ScSbSe2Te, atomically thin sheet, +2% biaxial strain in its plane by PBEsol (remark: doubtful) => ionization energy 4.93 eV
Bi3SbTe6, atomically thin sheet, +2.4% uniaxial strain along a shortest lattice vector, other dimensions held by HSE06@PBE => ionization energy 5.60 eV
PtS2, atomically thin sheet by PBEsol => ionization energy 6.35 eV
HfS2, sheet, +2.25% biaxial strain in its plane by MS2 => ionization energy 6.82 eV
Sb2Te3, atomically thin sheet, -0.5% biaxial strain in its plane by PBE => ionization energy 4.98 eV
InGaSSe, atomically thin sheet, +1.5% biaxial strain in its plane by r2SCAN+D4 (remark: doubtful) => ionization energy 6.28 eV
HfSSe, sheet by PBEsol => ionization energy 5.67 eV
MoSeTe, atomically thin sheet, +0.75% uniaxial strain in its plane, at right angles to a shortest lattice vector by revPBE (remark: doubtful) => ionization energy 5.42 eV